Computed values

gas-phase reaction Al(acac)Cl2 → Al(CH3)Cl2 + CH3C(O)CHCO, acac: acetylacetonate | r2SCAN-D4//PBE0-D3(BJ) (remark: not checked against measurements) | ΔH_r(T = 298 K) 360.8 kJ mol⁻¹
the gas-phase addition Ta((CH3)3CN)(N(CH3)2)3 + SiH4 → TaH(SiH3NC(CH3)3)(N(CH3)2)3 | ωB97M-V//ωB97X-D3(BJ) (remark: not checked against measurements) | ΔH_r(T = 298 K) -23.2 kJ mol⁻¹ | ΔG_rxn (100 °C, 1 bar) 41.3 kJ mol⁻¹ | ΔG_rxn (200 °C, 1 bar) 58.1 kJ mol⁻¹ | ΔG_rxn (300 °C, 1 bar) 74.6 kJ mol⁻¹ | ΔG_rxn (400 °C, 1 bar) 90.9 kJ mol⁻¹
gas-phase formation of SiCl2(CH3)2 and CH4 from SiCl(CH3)3 and HCl by protonolysis | r2SCAN-D4//ωB97X-D3(BJ) | ΔH_r(T = 298 K) -103.5 kJ mol⁻¹
gas-phase formation of RhI(CO)4 and H2 from RhH(CO)4 and HI by protonolysis | PW6B95-D3(BJ)//ωB97X-D3(BJ) (remark: the same calculation in ωB97M-V missed its lab check on transition metals' reaction enthalpies) | ΔH_r(T = 298 K) -44.9 kJ mol⁻¹
gas-phase reaction cyclo[C(CH3)CH2CH2CH2CH] → cyclo[C(CH3)CHCH2CHCH] + H2 | rev-vdW-DF2//PBE0-D3(BJ) (remark: not checked against measurements) | ΔH_r(T = 298 K) 87.5 kJ mol⁻¹
gas-phase formation of Rh(CH2CHCH2)2(HCOO) and CH3CHCH2 from Rh(CH2CHCH2)3 and HCOOH by protonolysis | ωB97M-V//ωB97X-D3(BJ) (remark: this method missed its lab check on transition metals' reaction enthalpies) | ΔH_r(T = 298 K) -44.5 kJ mol⁻¹ | ΔG_rxn (100 °C, 1 bar) -48.4 kJ mol⁻¹ | ΔG_rxn (200 °C, 1 bar) -49.2 kJ mol⁻¹ | ΔG_rxn (300 °C, 1 bar) -50.0 kJ mol⁻¹ | ΔG_rxn (400 °C, 1 bar) -50.7 kJ mol⁻¹
gas-phase reaction Ir(CH2CHCHCH2)Cp → Ir(CH2CHCHCH2) + Cp | rev-vdW-DF2//PBE0-D3(BJ) (remark: not checked against measurements) | ΔH_r(T = 298 K) 495.8 kJ mol⁻¹
gas-phase reaction IrCl(CO)2 + SiH4 → IrH(CO)2 + SiH3Cl | r2SCAN-D4//PBE0-D3(BJ) (remark: not checked against measurements) | 298 K reaction enthalpy 37.0 kJ mol⁻¹
gas-phase reaction La(NEt2)3 + NH3 → La(NH2)(NEt2)2 + HNEt2 | CCSD(T)//PBE0-D3(BJ) (remark: not checked against measurements) | 298 K reaction enthalpy 8.2 kJ mol⁻¹
the gas-phase reaction MoCp2H2 + NH3 → MoCpH2(NH2) + CpH | ωB97M(2)//PBE0-D3(BJ) (remark: not checked against measurements; a ground state's spin is unsure) | 298 K reaction enthalpy 242.7 kJ mol⁻¹
gas-phase reaction W(OiPr)6 + NH3 → W(NH2)(OiPr)5 + iPrOH | ωB97M-V//PBE0-D3(BJ) (remark: not checked against measurements) | 298 K reaction enthalpy 66.6 kJ mol⁻¹ | ΔG_rxn at 298 K and 1 bar 48 kJ mol⁻¹ | ΔG_rxn at 500 K and 1 bar 34 kJ mol⁻¹ | ΔG_rxn at 700 K and 1 bar 19 kJ mol⁻¹
gas-phase ligand exchange between ZrCl4 and AlH(CH3)2 to form ZrHCl3 and Al(CH3)2Cl | PBE0-D3(BJ)//ωB97X-D3(BJ) (remark: not checked against measurements) | ΔH_r(T = 298 K) 28.5 kJ mol⁻¹
gas-phase abstraction pathway from MoF5 + H to MoF4 + HF | PW6B95-D3(BJ)//ωB97X-D3(BJ) (remark: the same calculation in ωB97M-V missed its lab check on transition metals' reaction enthalpies) | ΔH_r(T = 298 K) -176.1 kJ mol⁻¹
gas-phase ligand exchange between MoBr4 and AlH3 to form MoHBr3 and AlH2Br | PBE0-D3(BJ)//ωB97X-D3(BJ) (remark: not checked against measurements) | ΔH_r(T = 298 K) -41.3 kJ mol⁻¹
gas-phase reaction Si(CH3)3(NHSi(CH3)3) + Si(OH)2(OSiH3)2 → Si(CH3)3(OSi(OH)(OSiH3)2) + Si(CH3)3(NH2), second reactant: a molecular model of a geminal silanol; surface modeled: silica | PW6B95-D3(BJ)//ωB97X-D3(BJ) (remark: not checked against measurements) | ΔH_r(T = 298 K) -60.2 kJ mol⁻¹
gas-phase reaction MoOCl4 + Si(NH2)(OSiH3)3 → MoO(NH2)Cl3 + SiCl(OSiH3)3, second reactant: a molecular model of an amino group on oxide; surface modeled: silicon oxynitride | PW6B95-D3(BJ)//ωB97X-D3(BJ) (remark: not checked against measurements) | ΔH_r(T = 298 K) -7.5 kJ mol⁻¹
gas-phase ligand exchange between TaBr5 and SiH2Cl2 to form TaHBr4 and SiHBrCl2 | PW6B95-D3(BJ)//ωB97X-D3(BJ) (remark: not checked against measurements) | ΔH_r(T = 298 K) 31.5 kJ mol⁻¹
gas-phase ligand exchange Ti(N(CH3)2)3Cp + BH3 → TiH(N(CH3)2)2Cp + BH2N(CH3)2 | ωB97M-V//ωB97X-D3(BJ) (remark: not checked against measurements) | ΔH_r(T = 298 K) -99.2 kJ mol⁻¹ | ΔG_rxn (100 °C, 1 bar) -104.6 kJ mol⁻¹ | ΔG_rxn (200 °C, 1 bar) -106.5 kJ mol⁻¹ | ΔG_rxn (300 °C, 1 bar) -108.3 kJ mol⁻¹ | ΔG_rxn (400 °C, 1 bar) -110.3 kJ mol⁻¹
the gas-phase reaction MoOF4 + SiCl(OSiH3)3 → MoOClF3 + SiF(OSiH3)3, second reactant: a molecular model of a chloride; surface modeled: silica | PBE0-D3(BJ)//ωB97X-D3(BJ) (remark: not checked against measurements) | ΔH_r(T = 298 K) -32.1 kJ mol⁻¹
the gas-phase reaction Ru(C2H5)Cp(CO)2 + Si(O)(OSiH3)3 → Ru(CH3CH)Cp(CO)2 + Si(OH)(OSiH3)3, second reactant: a molecular model of a non-bridging oxygen, which is an Si-O radical; surface modeled: silica | PW6B95-D3(BJ)//ωB97X-D3(BJ) (remark: not checked against measurements) | ΔH_r(T = 298 K) -101.0 kJ mol⁻¹
gas-phase reaction Zn(NEtMe)2 + HF → ZnF(NEtMe) + HNEtMe | CCSD(T)//PBE0-D3(BJ) (remark: not checked against measurements) | 298 K reaction enthalpy -40.5 kJ mol⁻¹
the gas-phase reaction Pt(CH3)3Cp → Pt(CH3)Cp + C2H6 | r2SCAN-D4//PBE0-D3(BJ) (remark: not checked against measurements; a ground state's spin is unsure) | ΔH_r(T = 298 K) 101.0 kJ mol⁻¹
gas-phase reaction SiH3N(C(CH3)(NCH(CH3)2))(CH(CH3)2) → SiH3N(C(CH3)(NCHCH3))(CH(CH3)2) + CH3 | CCSD(T)//PBE0-D3(BJ) (remark: not checked against measurements) | ΔH_r(T = 298 K) 320.4 kJ mol⁻¹
gas-phase reaction SeH(NEtMe) → SeH2 + MeN=CHMe | CCSD(T)//PBE0-D3(BJ) (remark: not checked against measurements) | 298 K reaction enthalpy 0.2 kJ mol⁻¹
the gas-phase reaction SiHCl3 + NH3 → SiHCl2(NH2) + HCl | ωB97M(2)//PBE0-D3(BJ) | 298 K reaction enthalpy 21.2 kJ mol⁻¹
the gas-phase oxidative addition Ir(C2H4)Cp + NH3 → IrH(C2H4)(NH2)Cp | ωB97M-V//ωB97X-D3(BJ) (remark: this method missed its lab check on transition metals' reaction enthalpies) | ΔH_r(T = 298 K) -74.0 kJ mol⁻¹ | ΔG_rxn (100 °C, 1 bar) -15.5 kJ mol⁻¹ | ΔG_rxn (200 °C, 1 bar) 0.0 kJ mol⁻¹ | ΔG_rxn (300 °C, 1 bar) 15.4 kJ mol⁻¹ | ΔG_rxn (400 °C, 1 bar) 30.5 kJ mol⁻¹
gas-phase reaction MoOCl4 + cyclo[CH2SiH2CH2SiH2] → MoO(CH2SiH2CH2SiH2Cl)Cl3, second reactant: a molecular model of a carbosilane ring of two Si; surface modeled: a low-k organosilicate | r2SCAN-D4//ωB97X-D3(BJ) (remark: not checked against measurements) | ΔH_r(T = 298 K) -92.5 kJ mol⁻¹
gas-phase reaction Al(CH3CH(CH2)CH3)Br2 → AlBr2 + CH3CH(CH2)CH3 | r2SCAN+rVV10//PBE0-D3(BJ) (remark: not checked against measurements) | ΔH_r(T = 298 K) 298.7 kJ mol⁻¹
gas-phase reaction MoCp(allyl)(CO)2 + NH3 → MoCp(NH2)(CO)2 + propene | ωB97M-V//PBE0-D3(BJ) (remark: not checked against measurements) | 298 K reaction enthalpy 66.0 kJ mol⁻¹ | ΔG_rxn at 298 K and 1 bar 53 kJ mol⁻¹ | ΔG_rxn at 500 K and 1 bar 44 kJ mol⁻¹ | ΔG_rxn at 700 K and 1 bar 35 kJ mol⁻¹
gas-phase reaction Ir(EtCp)(chd) → Ir(CH3)(chd) + cyclo[C(CH2)CHCHCHCH], chd: 1,3-cyclohexadiene | rev-vdW-DF2//PBE0-D3(BJ) (remark: not checked against measurements) | ΔH_r(T = 298 K) 301.5 kJ mol⁻¹
gas-phase reaction Cu(hfac)(vtms) + HF → CuF(vtms) + Hhfac, hfac: hexafluoroacetylacetonato, vtms: vinyltrimethylsilane | CCSD(T)//PBE0-D3(BJ) (remark: not checked against measurements) | 298 K reaction enthalpy 105.3 kJ mol⁻¹
gas-phase insertion reaction of SiH2 with SiH2(CH3)2 giving CH3SiH(CH3)SiH3 | CCSD(T)//ωB97X-D3(BJ) | ΔH_r(T = 298 K) -220.7 kJ mol⁻¹